Q: What does transition-state theory on ωB97M-V//r²SCAN+rVV10 give for the etch step (*N)2(*NH)Si(NH2) + HF(g) + H2O(g) → (*N)(*NH)SiF(NH2) + *NH + H2O(g) (HF breaking the Si-N back bond (to *N), with H2O as the proton's relay) on beta-Si3N4 (0001) surface bearing 6.0 NH2 and 6.0 NH per nm² (periodic surface cell, 1.50 nm² in area) (remark: r2SCAN+rVV10 missed its lab check on barriers)?
A: The log10(k/s⁻¹) from the adsorbed state at 25 °C is -27.8, the log10(k/s⁻¹) from the adsorbed state at 250 °C is -10.4 and the log10(k/s⁻¹) from the adsorbed state at 600 °C is -1.1.

Task: estimate the transition-state theory on rev-vdW-DF2//r²SCAN+rVV10 result for the reaction AlCH3(g) + NH2* → NH(AlH(CH3))* (insertion in a surface bond) at a surface Al atom on otherwise H-covered AlN(0001) (H on three top atoms in four, a neighbouring Al bears H, 1.00 nm² cell) (remark: not checked against measurements; a lower path may exist; the path was followed in a higher electronic state; the surface has already gained unpaired spins; the surface rearranged as it relaxed).
Answer: log10(k/s⁻¹) from the adsorbed state at 1100 °C 11.4, log10(k/s⁻¹) from the adsorbed state at 1350 °C 11.7 and log10(k/s⁻¹) from the adsorbed state at 1600 °C 11.9

Q: What does transition-state theory on r²SCAN+rVV10 give for the reaction O-H* + SbCl3 → O-SbCl2* + HCl (first ligand exchange) on hydroxylated (101) surface of α-cristobalite SiO2, 4.9 OH nm⁻², all single silanols (slab model with a 1.63 nm² lateral cell) (remark: this method missed its lab check on barriers; the products lie above the transition state)?
A: The log10(k/s⁻¹) from the adsorbed state at 300 °C is 6.8 and the log10(k/s⁻¹) from the adsorbed state at 400 °C is 7.5.

Q: What does transition-state theory on rev-vdW-DF2//r²SCAN+rVV10 give for the etch step *Ru + *O → RuO(g) (the Ru is an adatom, and takes O from the terrace) on Ru(10-10) bearing 1.1 terrace O per nm² (periodic surface cell, 0.92 nm² in area) (remark: not checked against measurements; a structure isn't fully relaxed; its electronic state is in doubt; r2SCAN+rVV10's magnetism here may be an artefact; the products lie above the transition state)?
A: The base-10 logarithm of the rate constant over the barrier, in s⁻¹, at 25 °C is -0.7, the base-10 logarithm of the rate constant over the barrier, in s⁻¹, at 250 °C is 5.2 and the base-10 logarithm of the rate constant over the barrier, in s⁻¹, at 600 °C is 8.3.

Q: What does transition-state theory on RPBE//r²SCAN+rVV10 give for the reaction OH* + HCOOH → O2CH* + H2O (surface group's replacement) on hydroxylated rutile SnO2(110), with 4.7 terminal OH and 4.7 bridging OH per nm² (1.29 nm² cell) (remark: not checked against measurements; sensitive to the slab's thickness)?
A: The log10(k/s⁻¹) from the adsorbed state at 300 °C is 0.2.

Q: What does transition-state theory on r²SCAN+rVV10 give for the reaction SnH4(g) → SnH3* + H* (dissociative adsorption) at neighbouring atoms of two dimers in one row (bare Ge and bare Ge) on clean (001) surface of silicon with 2×1 periodicity (slab model with a 2.36 nm² lateral cell) (remark: this method missed its lab check on barriers; a barrierless path may exist; a state with two lone dangling bonds may have a lower, spin-polarized form)?
A: The log10(k/s⁻¹) from the adsorbed state at 1000 °C is 10.6.

Q: What does transition-state theory on HSE06-D3(BJ)//r²SCAN+rVV10 give for the reaction GeH3* → GeH2* + H* (decomposition of an adsorbed fragment; the group's H moves to a surface Ge atom that is three or more bonds from its site) at the two atoms of one dimer (Ge-GeH3 and Ge-H) on otherwise clean 2×1-reconstructed Ge(001) under an in-plane strain of −1.5% (slab model with a 2.48 nm² lateral cell) (remark: r2SCAN+rVV10 missed its lab check on barriers; a lower path may exist)?
A: The log k (base 10, s⁻¹), 300 °C is 1.4, the log k (base 10, s⁻¹), 400 °C is 3.0 and the log k (base 10, s⁻¹), 500 °C is 4.3.

Task: estimate the transition-state theory on rev-vdW-DF2//r²SCAN+rVV10 result for the reaction OH* + MeOH → OMe* + H2O (surface group's replacement) on hydroxylated bixbyite Y2O3(111) facet with bridging OH groups at a density of 3.1 per square nanometre (simulation box cross-sectional area: 1.94 nm2) (remark: not checked against measurements; the product isn't quite the equation's; the products lie above the transition state).
Answer: log10(k/s⁻¹) from the adsorbed state at 100 °C 8.6, log10(k/s⁻¹) from the adsorbed state at 200 °C 9.5, log10(k/s⁻¹) from the adsorbed state at 300 °C 10.1 and log10(k/s⁻¹) from the adsorbed state at 400 °C 10.5

Q: What does transition-state theory on r²SCAN+rVV10 give for the reaction SiH3* → SiH2* + H* (further dissociation; following SiH3(NiPr2) → SiH3* + NiPr2*; the grafted Si is bonded to one O of the surface) on pristine α-Al2O3(0001) (slab model with a 1.37 nm² lateral cell) (remark: not checked against measurements)?
A: The log k (base 10, s⁻¹), 100 °C is 8.0, the log k (base 10, s⁻¹), 200 °C is 8.9, the log k (base 10, s⁻¹), 300 °C is 9.4 and the log k (base 10, s⁻¹), 400 °C is 9.8.

Task: estimate the transition-state theory on rev-vdW-DF2//r²SCAN+rVV10 result for the reaction AsH2C(CH3)3(g) + CH3* → AsHC(CH3)3* + CH4(g) (exchange with a surface group; the molecule's H atom bonds to the surface group's C atom, and the rest of the molecule stays on the surface) at a surface Ga atom on otherwise bare GaAs(111)A-(2 × 2) surface (H bonded to a neighbouring As, A = 1.66 nm² per cell) (remark: not checked against measurements).
Answer: log10(k/s⁻¹) from the adsorbed state at 400 °C 4.9, log10(k/s⁻¹) from the adsorbed state at 550 °C 6.2 and log10(k/s⁻¹) from the adsorbed state at 700 °C 7.2

Task: estimate the transition-state theory on r²SCAN+rVV10 result for the reaction O-H* + SiH3(NiPr2) → O-SiH3* + HNiPr2 (first ligand exchange) on Si(111), with one OH on each top Si atom (simulation box cross-sectional area: 1.15 nm2) (remark: this method missed its lab check on barriers).
Answer: log10(k/s⁻¹) from the adsorbed state at 100 °C 6.3, log10(k/s⁻¹) from the adsorbed state at 200 °C 7.5, log10(k/s⁻¹) from the adsorbed state at 300 °C 8.3 and log10(k/s⁻¹) from the adsorbed state at 400 °C 8.9

Q: What does transition-state theory on rev-vdW-DF2//r²SCAN+rVV10 give for the reaction O-Zr(NMe2)3* + H2O → O-Zr(NMe2)2(OH)* + HNMe2 (co-reactant's ligand exchange; following O-H* + Zr(NMe2)4 → O-Zr(NMe2)3* + HNMe2; the grafted Zr is bonded to two O and one OH of the surface) on amorphous Ta2O5 with 4.7 OH groups per square nanometer (slab model with a 1.27 nm² lateral cell) (remark: r2SCAN+rVV10 missed its lab check on barriers; a higher saddle may lie on the way; one patch of a glass that a learned potential made; the reference surface relaxed to a lower form; the starting fragment isn't quite the equation's)?
A: The log10(k/s⁻¹) from the adsorbed state at 300 °C is 5.3 and the log10(k/s⁻¹) from the adsorbed state at 400 °C is 6.4.

Task: estimate the transition-state theory on r²SCAN+rVV10 result for the reaction NH3(g) + CH3* → NH2* + CH4(g) (exchange with a surface group; the molecule's H atom bonds to the surface group's C atom, and the rest of the molecule stays on the surface) at a surface Sc atom next to N on otherwise clean GaN(10-10) (a neighbouring N bears H, 1.32 nm² cell) (remark: not checked against measurements).
Answer: log10(k/s⁻¹) from the adsorbed state at 700 °C 10.9, log10(k/s⁻¹) from the adsorbed state at 900 °C 11.2 and log10(k/s⁻¹) from the adsorbed state at 1100 °C 11.4

Task: estimate the transition-state theory on rev-vdW-DF2//r²SCAN+rVV10 result for the reaction AlCl3 → AlCl2* + Cl* (dissociative adsorption) on unpassivated Al(111) surface (slab model with a 1.10 nm² lateral cell) (remark: r2SCAN+rVV10 missed its lab check on barriers).
Answer: log10(k/s⁻¹) from the adsorbed state at 100 °C 8.2, log10(k/s⁻¹) from the adsorbed state at 200 °C 9.3, log10(k/s⁻¹) from the adsorbed state at 300 °C 10.0 and log10(k/s⁻¹) from the adsorbed state at 400 °C 10.5

Q: What does transition-state theory on HSE06-D3(BJ)//r²SCAN+rVV10 give for the reaction CCTBA → CO* + C11H10Co2O5* (dissociative adsorption) on adsorbate-free monoclinic HfO2(-111) (slab model with a 1.31 nm² lateral cell) (remark: r2SCAN+rVV10 missed its lab check on barriers; a higher saddle may lie on the way; a lower path may exist; a more strongly bound state lies off this path)?
A: The log10(k/s⁻¹) from the adsorbed state at 100 °C is -13.4, the log10(k/s⁻¹) from the adsorbed state at 200 °C is -7.6, the log10(k/s⁻¹) from the adsorbed state at 300 °C is -3.8 and the log10(k/s⁻¹) from the adsorbed state at 400 °C is -1.2.

Task: estimate the transition-state theory on HSE06-D3(BJ)//r²SCAN+rVV10 result for the reaction O-H* + SiH3(NiPr2) → O-SiH3* + HNiPr2 (first ligand exchange) on GaN(0001), with OH on three in four of the top Ga atoms and H2O on the rest (1.05 nm² cell) (remark: r2SCAN+rVV10 missed its lab check on barriers; other bonds change too; the polar slab has an unscreened field; this method's largest rise lies between other states).
Answer: log10 of the rate coefficient in s⁻¹ for the barrier crossing out of an intermediate at 100 °C 9.5, log10 of the rate coefficient in s⁻¹ for the barrier crossing out of an intermediate at 200 °C 10.1, log10 of the rate coefficient in s⁻¹ for the barrier crossing out of an intermediate at 300 °C 10.5 and log10 of the rate coefficient in s⁻¹ for the barrier crossing out of an intermediate at 400 °C 10.8

Task: estimate the transition-state theory on RPBE//r²SCAN+rVV10 result for the reaction Cl* + H* → HCl(g) (recombinative desorption) at two top atoms that face each other across a trough (In-Cl and P-H) on otherwise clean InP(110) (1.47 nm² cell) (remark: r2SCAN+rVV10 missed its lab check on barriers; the saddle may be that of another motion).
Answer: log k (base 10, s⁻¹), 400 °C 7.2, log k (base 10, s⁻¹), 550 °C 8.4 and log k (base 10, s⁻¹), 700 °C 9.3

Task: estimate the transition-state theory on rev-vdW-DF2//r²SCAN+rVV10 result for the reaction AsH2C(CH3)3(g) + Cl* → AsHC(CH3)3* + HCl(g) (exchange with a surface group; the molecule's H atom bonds to the surface group's Cl atom, and the rest of the molecule stays on the surface) at a surface Ga atom on GaSb (110) surface, otherwise clean (H bonded to a neighbouring Sb, A = 1.58 nm² per cell) (remark: not checked against measurements; the products lie above the transition state).
Answer: log10(k/s⁻¹) from the adsorbed state at 400 °C 5.8, log10(k/s⁻¹) from the adsorbed state at 550 °C 7.3 and log10(k/s⁻¹) from the adsorbed state at 700 °C 8.3

Q: What does transition-state theory on RPBE//r²SCAN+rVV10 give for the reaction O-H* + O-Ti(OH)3* → (O)2Ti(OH)2* + H2O (condensation; following O-H* + TiCl4 → O-TiCl3* + HCl and then O-TiCl3* + H2O → O-TiCl2(OH)* + HCl and then O-TiCl2(OH)* + H2O → O-TiCl(OH)2* + HCl and then O-TiCl(OH)2* + H2O → O-Ti(OH)3* + HCl; the grafted Ti is bonded to two O of the surface) on hydroxylated anatase TiO2(001), with 4.7 terminal OH per nm² (1.28 nm² cell) (remark: not checked against measurements; the products lie above the transition state)?
A: The log k (base 10, s⁻¹), 100 °C is 7.1, the log k (base 10, s⁻¹), 200 °C is 8.2, the log k (base 10, s⁻¹), 300 °C is 8.9 and the log k (base 10, s⁻¹), 400 °C is 9.4.

Q: What does transition-state theory on HSE06-D3(BJ)//r²SCAN+rVV10 give for the reaction O-H* + InMe3 → O-InMe2* + CH4 (first ligand exchange) on OH-terminated 4H-SiC(0001) with one OH per surface Si (simulation box cross-sectional area: 0.98 nm2) (remark: r2SCAN+rVV10 missed its lab check on barriers; on the hexagonally stacked one of this polytype's two terraces)?
A: The log10(k/s⁻¹) from the adsorbed state at 300 °C is 7.8 and the log10(k/s⁻¹) from the adsorbed state at 400 °C is 8.5.

Q: What does transition-state theory on ωB97M-V//r²SCAN+rVV10 give for the reaction AlMe3 → AlMe2* + Me* (dissociative adsorption) on clean w-ZnO(10-10) (slab model with a 1.34 nm² lateral cell) (remark: r2SCAN+rVV10 missed its lab check on barriers)?
A: The log10(k/s⁻¹) from the adsorbed state at 100 °C is -6.0, the log10(k/s⁻¹) from the adsorbed state at 200 °C is -1.9, the log10(k/s⁻¹) from the adsorbed state at 300 °C is 0.7 and the log10(k/s⁻¹) from the adsorbed state at 400 °C is 2.6.

Q: What does transition-state theory on rev-vdW-DF2//r²SCAN+rVV10 give for the reaction N2H4 → NHNH2* + H* (dissociative adsorption) on bare Nb(110) (1.23 nm² cell) (remark: r2SCAN+rVV10 missed its lab check on barriers)?
A: The log10(k/s⁻¹) from the adsorbed state at 100 °C is 9.2, the log10(k/s⁻¹) from the adsorbed state at 200 °C is 9.9, the log10(k/s⁻¹) from the adsorbed state at 300 °C is 10.3 and the log10(k/s⁻¹) from the adsorbed state at 400 °C is 10.7.

Q: What does transition-state theory on ωB97M-V//r²SCAN+rVV10 give for the reaction PH2C(CH3)3(g) → PHC(CH3)3* + H* (dissociative adsorption; PHC(CH3)3 goes to the In atom and H to the As atom) at two bonded surface atoms (bare In and bare As) on clean (110) face of InAs (slab model with a 1.57 nm² lateral cell) (remark: r2SCAN+rVV10 missed its lab check on barriers)?
A: The log10(k/s⁻¹) from the adsorbed state at 400 °C is 0.2, the log10(k/s⁻¹) from the adsorbed state at 550 °C is 2.5 and the log10(k/s⁻¹) from the adsorbed state at 700 °C is 4.1.

Task: estimate the transition-state theory on HSE06-D3(BJ)//r²SCAN+rVV10 result for the reaction O-H* + Si2H6 → O-SiH3* + SiH4 (first ligand exchange) on a-InGaZnO4 slab with a surface OH concentration of 6.9 per nm² (simulation box cross-sectional area: 1.16 nm2) (remark: r2SCAN+rVV10 missed its lab check on barriers; one patch of a glass that a learned potential made).
Answer: log10(k/s⁻¹) from the adsorbed state at 300 °C 3.3 and log10(k/s⁻¹) from the adsorbed state at 400 °C 4.6